Within DFT (PBEsol), N substituting for O in MgZnO2 [P-4m2] (1 in 16) (remark: doubtful: it includes the strain energy of another functional's geometry) is found to have an energy of substitution of 5.1 eV.
Cl incorporated on the O sublattice (Cl_O) (site 2 of 3) in Al2O3 [R3m, no. 160] (1 out of 21) was studied in DFT (LDA) (remark: doubtful: it includes the strain energy of another functional's geometry), where its energy of substitution equals 6.8 eV.
Within MACE-MPA-0 (machine-learned potential), O substituting for N in Ti2InN [P63/mmc] (1 in 8) is found to have an energy of substitution of -0.9 eV.
Within DFT (PBEsol), Pb incorporated on the In sublattice (Pb_In) in InAlAs2 [R3m, no. 160] (biaxial ε∥ = -1.2% in (0001) ({111} in cubic indices), 1/7 substitution) (remark: doubtful: it includes the strain energy of another functional's geometry) is found to have an energy of substitution of 1.4 eV.
Within DFT (PBE), N incorporated on the C sublattice (N_C) (next to 3 Si and 1 Ta) in TaSiC2 [P6_3mc, no. 186] (1 out of 16) is found to have an energy of substitution of -0.8 eV.
N substituting for C (site 4 of 4) in TiSi3C4 [P3m1] (1 in 16) was studied in vdW-DF-cx (remark: doubtful: it includes the strain energy of another functional's geometry), where its energy of substitution equals -1.9 eV.
Zn substituting for B in calcite-type ScBO3 [R-3c] (1 in 8) was studied in MACE-MPA-0 (machine-learned potential), where its energy of substitution equals 4.7 eV.
Sn substituting for Al (next to 3 As and 1 Sb) in Al2AsSb [R3m] (1 in 16) was studied in DFT (PBEsol), where its energy of substitution equals 1.1 eV.
Cd incorporated on the Li sublattice (Cd_Li) in NaLiAg2Cl4 [Pmm2, no. 25] (1 out of 4) was studied in DFT (PBE) (remark: doubtful: it includes the strain energy of another functional's geometry), where its energy of substitution equals 3.1 eV.
Bi incorporated on the Te sublattice (Bi_Te) in MgCdTe2 [P-4m2, no. 115] (1 out of 16) was studied in DFT (PBEsol), where its energy of substitution equals 2.3 eV.
Within PET-MAD-S 1.6 (machine-learned potential), In substituting for Cd in Mg2CdPAs [P3m1] (1 in 6) is found to have an energy of substitution of 0.2 eV.
Within PBE+D3(BJ), Au substituting for Mg in akimotoite (MgSiO3) [R-3] (1 in 14) (remark: doubtful: it includes the strain energy of another functional's geometry) is found to have an energy of substitution of 8.7 eV.
Within DFT (LDA), Bi incorporated on the Hg sublattice (Bi_Hg) (site 1 of 3) in Cd3Hg3STe5 [Cm, no. 8] (1 out of 9) (remark: doubtful: it includes the strain energy of another functional's geometry) is found to have an energy of substitution of 0.8 eV.
Cr substituting for Fe in LaFeSi [P4/nmm] (1 in 8) was studied in DFT (PBEsol), where its energy of substitution equals 1.0 eV.
Within DFT (PBE), Si incorporated on the Al sublattice (Si_Al) (site 2 of 4) in Al4HfZrC5 [Cm, no. 8] (1 out of 12) is found to have an energy of substitution of -1.0 eV.
Cl substituting for Br in RuBr3 [P63/mcm] (1 in 18) was studied in PET-MAD-S 1.6 (machine-learned potential) (remark: doubtful: it includes the strain energy of another functional's geometry), where its energy of substitution equals -0.3 eV.
F incorporated on the O sublattice (F_O) in antiperovskite Li3OCl (1 out of 8) was studied in DFT (r2SCAN), where its energy of substitution equals 2.4 eV.
W incorporated on the Ti sublattice (W_Ti) in HfZrTi2Si8 [Cm, no. 8] (1 out of 4) was studied in DFT (LDA) (remark: doubtful: it includes the strain energy of another functional's geometry), where its energy of substitution equals 2.1 eV.
Ga incorporated on the Zn sublattice (Ga_Zn) in Pt6ZnSn [P4/mmm, no. 123] (1 out of 4) was studied in PET-OMAD-S (machine-learned potential), where its energy of substitution equals -0.5 eV.
Within PET-OMat-S (machine-learned potential), Si incorporated on the P sublattice (Si_P) in Li2PNO2 [Cmc2_1, no. 36] (1 out of 6) is found to have an energy of substitution of 0.5 eV.
C incorporated on the N sublattice (C_N) (site 2 of 2) in β-Si3N4 (1 out of 16) was studied in PBE+D3 (remark: doubtful: it includes the strain energy of another functional's geometry), where its energy of substitution equals 3.5 eV.
Cd substituting for Al in AlIn3N4 [P-43m] (1 in 4) was studied in SevenNet-l3i5 (machine-learned potential), where its energy of substitution equals 4.3 eV.
As incorporated on the Ge sublattice (As_Ge) (site 2 of 6) in PbSi5Ge6 [P3m1, no. 156] (1 out of 18) was studied in PET-OMat-S (machine-learned potential), where its energy of substitution equals 0.3 eV.
Cs incorporated on the Ba sublattice (Cs_Ba) in BaFe2PAs [I4mm, no. 107] (1 out of 5) was studied in PET-OMAD-S (machine-learned potential), where its energy of substitution equals 1.8 eV.